formula, space group, method, width of hyperbolic range [eV], mean interband ε2 from 800 to 2500 nm
hexagonal CP₂Ti₆, No. 189, r²SCAN, 0.00, 42
rhombohedral Pd₂Te₃, No. 166, r²SCAN+rVV10, 0.00, 55
tetragonal AgCuMg₂, No. 123, r²SCAN, 0.00, 19
orthorhombic Ir₄NbRh, No. 65, r²SCAN, 0.00, 69
tetragonal IrMgPtSc, No. 99, r²SCAN, 0.00, 70
monoclinic Ag₂La₂Y, No. 11, r²SCAN, 0.00, 45
orthorhombic La₂MoN₃, No. 71, r²SCAN, 0.36, 6.6
monoclinic Al₈GaZn₂, No. 12, r²SCAN, 0.00, 55
monoclinic NiScZn₄, No. 12, r²SCAN, 0.00, 46
ScInSn2, P4/mmm, r²SCAN, 0.00, 62
La8PtAg2, C2/m, r²SCAN, 0.00, 54
hexagonal PtSnSr, No. 189, r²SCAN, 0.00, 25
monoclinic Au₄Sn₃Zn₂, No. 12, r²SCAN, 0.00, 66
tetragonal AuIr₂Sc₃, No. 123, r²SCAN, 0.00, 37
YScPt, P-62m, r²SCAN, 0.00, 23
orthorhombic NiRhSc, No. 74, r²SCAN, 0.00, 52
hexagonal Au₃Sr₇, No. 186, r²SCAN, 0.00, 33
rhombohedral AgCu₂La, No. 166, r²SCAN, 0.00, 34
monoclinic Mo₃V₂W₂, No. 12, r²SCAN, 0.00, 40
orthorhombic PdV₂W, No. 65, r²SCAN, 0.00, 53
orthorhombic In₂PdY₅, No. 55, r²SCAN, 0.00, 37
NiRh2Pt, P4/mmm, r²SCAN, 0.00, 66
tetragonal CsIrOsP₂, No. 119, r²SCAN, 0.35, 3.3
PdSn3, Cmcm, r²SCAN, 0.00, 64
hexagonal Au₂GeLa, No. 194, r²SCAN, 0.00, 31
tetragonal Al₂La₂Mg, No. 127, r²SCAN, 0.00, 34
tetragonal BaGaPd₂Sn, No. 129, r²SCAN, 0.00, 37
monoclinic Se₇Y₅, No. 12, r²SCAN+rVV10, 0.54, 3.6
rhombohedral Ag₄Ca₃, No. 148, r²SCAN, 0.00, 40
La4PdGe, Pmmn, r²SCAN, 0.00, 45
tetragonal GaLaPd₂Zn, No. 119, r²SCAN, 0.00, 38
Y3Ni3Ge, C2/m, r²SCAN, 0.00, 39